Simulation summary

With r2SCAN+U, we obtain for PuTiF6 [P-1] a net magnetic moment μ of 0.75 μ_B/atom.

With r²SCAN, we obtain for tetragonal Mg<sub>3</sub>MnAu<sub>4</sub> [P4/mmm, No. 123] a net magnetic moment μ of 0.54 μ_B/atom.

With r²SCAN, we obtain for monoclinic La<sub>4</sub>RhSn [P2<sub>1</sub>/m, No. 11] a net magnetic moment μ of 0.00 μ_B/atom.

Calculations on orthorhombic LaMn<sub>6</sub>Ge<sub>6</sub> [Immm, No. 71] with r²SCAN yield a net magnetic moment μ of 0.00 μ_B/atom.

Calculations on tetragonal Mg<sub>4</sub>NiPt<sub>5</sub> [P4/mmm, No. 123] with r²SCAN yield a net magnetic moment μ of 0.13 μ_B/atom.

Calculations on rhombohedral Ba<sub>4</sub>NiTc<sub>2</sub>O<sub>12</sub> [R-3m, No. 166] with r2SCAN+U yield a net magnetic moment μ of 0.11 μ_B/atom.

With r2SCAN+rVV10, we obtain for orthorhombic (O<sub>2</sub>)ZrF<sub>5</sub> [Cmmm, No. 65] a net magnetic moment μ of 0.12 μ_B/atom.

With r²SCAN, we obtain for hexagonal GdAuSn [P6<sub>3</sub>mc, No. 186] a net magnetic moment μ of 0.00 μ_B/atom.

Calculations on tetragonal Sr<sub>3</sub>FeSbO<sub>7</sub> [I4mm, No. 107] with r2SCAN+U yield a net magnetic moment μ of 0.00 μ_B/atom.

With r²SCAN, we obtain for tetragonal CaMnPtGe<sub>2</sub> [I-4m2, No. 119] a net magnetic moment μ of 0.00 μ_B/atom.

With r2SCAN+rVV10, we obtain for rhombohedral ferric hypophosphite [R-3, No. 148] a net magnetic moment μ of 0.00 μ_B/atom.

With r²SCAN, we obtain for tetragonal Mn<sub>2</sub>TiSn [P4/mmm, No. 123] a net magnetic moment μ of 1.26 μ_B/atom.